Computed values

We ran RPBE on r2SCAN geometries on vacancy-mediated migration of Zn in molybdenum mononitride in Pnma (Mo-site substitution plus Mo vacancy, b < c < a cell convention) (remark: not checked against measurements; the perfect host can distort, which makes this less sure; a structure wasn't relaxed in its final electronic state; activation energies built on it missed their lab check) and found that its E$_m$ along [010] is 3.00 eV, its upper bound on E$_m$ for in-plane migration in (100) is 3.06 eV, its upper limit on the migration energy for diffusion in all three dimensions is 3.40 eV and its E$_{saddle}$,max (solute hops) − E$_{min}$ (solute–vacancy pair) is 0.17 eV. When the aqueous equilibrium [Cu(C10H13N2O8)(H2O)]²⁻ ⇌ [Cu(C10H12N2O8)(H2O)]³⁻ + H⁺ (ligand, in any protonation state: ethylenediaminetetraacetate) is calculated with ωB97M-V/C-PCM//B3LYP-D4 with no outer waters and a literature proton hydration energy (remark: the same calculation in ωB97M-V/SMD missed its lab check), the ionisation constant pKa at 25 °C is 10.4. When an O atom (bonded to 1 In and 2 Ga at 1.85 to 2.26 Å) in amorphous In-Ga mixed oxide with a molar In-to-Ga ratio of 3:1 (pristine structure from quench run 7) is calculated with LAK on r2SCAN geometries (remark: such values missed their lab check; a learned potential made the glass), the ¹⁷O quadrupole coupling C_Q (eQV_zz/h) is 3.52 MHz. We ran r2SCAN on HSE06 geometries on the Al$_{Hf}$-Cu$_{i}$ associate in baddeleyite-type hafnia (charge +1, spin 1/2, about C1 symmetry, nucleus: O with 1 Cu at 1.90 Å, 1 Al at 2.13 Å and 2 Hf at 2.18 to 2.25 Å, 1.9 Å from the atom with the most spin) (remark: in a test radical the isotropic part was over 25% off the all-electron value) and found that its isotropic ¹⁷O hyperfine constant A$_{iso}$ is -36.0 MHz and its ¹⁷O anisotropic hfi parameter (A∥ − a)/2 is -20.0 MHz.